Si-site vanadium in α-quartz SiO2 (charge 0, spin 1/2, about C2 symmetry, nucleus: O with 2 Si at 1.61 Å, 3.99 Å from the atom with the most spin, mean of 2 alike) was studied in HSE06, where its isotropic ¹⁷O hyperfine coupling a equals -0.31 MHz, its axial ¹⁷O hyperfine coupling b (A∥ = a + 2b) equals -0.17 MHz, its quadrupole coupling eQVzz/h of ¹⁷O equals -5.26 MHz, its field-gradient asymmetry η equals 0.25 and its net spin on the atom (in its Voronoi cell) equals 0.000 electrons.